Computed values

SiO2/4H-SiC(11-20) stack, Si atom (bonded to 2 O at 1.62 to 1.84 Å and 2 C at 1.85 to 1.87 Å; 1.9 Å from the defect's centre; 0.7 Å into the 4H-SiC from the interface) at a C vacancy (charge +2; 0.8 Å into the 4H-SiC from the interface) in a stack by r2SCAN ΔSCF on HSE06 geometries (remark: atoms' shifts narrowly missed their lab check; one small model of the interface; atoms move off their sites; the frozen core made Si's shifts 12% too large in test molecules) => core-level Si 2p binding-energy shift (relative to the mean line inside the 4H-SiC without the defect) 2.82 eV